Calculated properties

| Formula | System | Functional | Remark | Result |
|---|---|---|---|---|
| CH2C(C)CH* dissociation into CH2CC* and CH* on O-precovered Ru(0001) (3.9 O/nm²) | 1.02 nm² surface supercell | harmonic transition-state theory on RPBE//rev-vdW-DF2 | - | log10 of the forward rate constant in s⁻¹ (200 °C) 6.9; log10 of the forward rate constant in s⁻¹ (300 °C) 8.1; log10 of the forward rate constant in s⁻¹ (400 °C) 9.0; log10 of the backward rate constant in s⁻¹ (300 °C, per site at unit coverages) 4.7 |
| the reaction Mo((CH3)3CN)2(N(CH3)2)* → Mo((CH3)3CN)2* + N(CH3)2* on Mo(111) | - | harmonic transition-state theory on optB88-vdW//rev-vdW-DF2 | the same calculation in rev-vdW-DF2 missed its lab check on barriers | log10 of the forward rate constant in s⁻¹ (200 °C) 12.2; log10 of the forward rate constant in s⁻¹ (300 °C) 12.4; log10 of the forward rate constant in s⁻¹ (400 °C) 12.6; log10 of the backward rate constant in s⁻¹ (300 °C, per site at unit coverages) 5.1 |
| reaction Rh(cod)(Cp)* → Rh(cyclo[CH2CH2CHCHCH2CHCHCH])(Cp)* + H* on Rh(111) | cod: 1,5-cyclooctadiene | harmonic transition-state theory on RPBE//rev-vdW-DF2 | the reactant is unbound in this method, so this means little | log10 of the forward rate constant in s⁻¹ (200 °C) 5.0; log10 of the forward rate constant in s⁻¹ (300 °C) 6.4; log10 of the forward rate constant in s⁻¹ (400 °C) 7.5 |
| dissociation of adsorbed CH3NH2 into adsorbed CH2NH2 and H on Ir(111) | - | harmonic transition-state theory on RPBE//rev-vdW-DF2 | - | log10 of the forward rate constant in s⁻¹ (200 °C) 2.3; log10 of the forward rate constant in s⁻¹ (300 °C) 4.1; log10 of the forward rate constant in s⁻¹ (400 °C) 5.4; log10 of the backward rate constant in s⁻¹ (300 °C, per site at unit coverages) 4.1; log10 of the reaction probability per collision from the gas (300 °C) -7.1 |